formula, symmetry, system, functional, remark, result
AgRhSe₂, R3̄m, -, GGA-PBEsol, without LO-TO splitting, ω_max(Γ) 220 cm^-1
V2Co, I4/mcm, on the lattice of Ta2Co, GGA-PBEsol, without LO-TO splitting, ω_max(Γ) 273 cm^-1
MgLuAu₂Zn₂, P3̄m1, on the lattice of MgLaAu2Zn2, revTPSS, -, computed energy band gap 0.00 eV
GaTaSe₄, P2/c, on the lattice of InTaSe4, GGA-PBEsol, -, "⟨dNN⟩ 2.463 Å; ⟨dNN⟩ (Ga site, 6-fold coordination) 2.726 Å"